DFT results

Calculations on the decomposition of adsorbed SiF$_{2}$I to adsorbed SiF$_{2}$ and adsorbed I on the silicon-terminated (10$\bar{1}$1) face of hexagonal MoSi$_{2}$ with r2SCAN+rVV10//rev-vdW-DF2 (remark: not checked against measurements; the surface itself rearranges) yield a reaction energy (each species adsorbed separately) of -0.72 eV.
With r2SCAN+rVV10, we obtain for the reaction BuNH2 → C4H10N* + H* (by N-H scission; BuNH2 = butylamine) on amorphous Al2O3 with 7.2 OH per nm² (1.11 nm² cell) (remark: not checked against measurements; one patch of a glass that a learned potential made; the slab has a lower form) a reaction energy (from the separated reactants to the adsorbed products) of -0.30 eV.